DFT results

formula	symmetry	theory	formation energy [eV/atom]	observed
KNO3 phase IV	Pnma	r2SCAN	-1.06	formation enthalpy = -494.63 kJ/mol (α, orthorhombic, G0_2, 298 K)
Bi2Cs2Se5Zn	No. 62	r2SCAN+rVV10	-0.92	-
Ge4MgMn2O12	No. 5	r2SCAN+U	-2.02	-
NbOI2Br	C2	r2SCAN+rVV10	-1.33	-
CoF6LiTl2	No. 71	r2SCAN+U	-2.31	-
Ba8GaN2	No. 12	r2SCAN+rVV10	-0.36	-
NiPt2Sn4	R-3m	r2SCAN	-0.41	-
La2Sc	No. 189	r2SCAN	0.07	-
Nb3Mn8Ga	R3m	r2SCAN	-0.01	-
Br2HSc	No. 194	r2SCAN+rVV10	-1.53	-
Ca3Sn	No. 176	r2SCAN	-0.53	-
Au2In2NiPdZr2	No. 115	r2SCAN	-0.53	-